Calculated properties

When aluminum atoms randomly occupying nickel lattice sites in Al1 Ni3 [Pm-3m] (5.8 per 100 lattice sites, i.e. 8% of the Ni sublattice, ferromagnetic initialization) is calculated with LDA on PBEsol geometries (remark: any ferromagnetism of this host is weak, and may not be real), the magnetic moment magnitude averaged over atoms is 0.00 μ_B and the maximum absolute atomic magnetic moment is 0.01 μ_B.
When the vacancy-Zn pair (Vac_Al–Zn_Al) in 2H-AlN (charge -1, spin 3/2, about Cs symmetry, nucleus: N with 3 Al at 1.84 Å, 3.24 Å from the atom with the most spin) is calculated with HSE06, the smallest-magnitude principal value of the ¹⁴N hyperfine tensor is 3.89 MHz, the ¹⁴N HFC principal value A_ii (second largest in magnitude) is 3.97 MHz, the A(¹⁴N) principal value (largest in magnitude) is 19.7 MHz and the core-polarization contribution to the ¹⁴N isotropic hyperfine coupling constant is -5.46 MHz.
When the etch step *ReBr3 + *Br → ReBr4(g) (the Re is an adatom, and takes Br from the terrace) on Re(0001) at a terrace loading of 3.8 Br/nm² (surface area of 1.05 nm² per cell) is calculated with rev-vdW-DF2//r2SCAN+rVV10 (remark: not checked against measurements; other bonds change too; the open-shell product is less sure), the maximum energy climb along the path through desorption, from any state to a later one is 6.40 eV.
We ran r2SCAN+rVV10 on the etch reaction MgCl2(s) + CNCH3(g) → MgCl2(CNCH3)(g) of bulk solid phase of MgCl2 [R-3m] and found that its overall reaction energy per removed atom is 1.60 eV.